Computed values

BiSb4Te2 [R-3m, #166] by r2SCAN+D4 → mean surface energy of the equilibrium shape 0.35 J/m², share of the equilibrium shape on its main form of face 36 %, flatness of the equilibrium shape 1.23, elongation of the equilibrium shape 1, sphericity of the equilibrium shape 0.94, formation energy of a 5 nm particle 0.012 eV per atom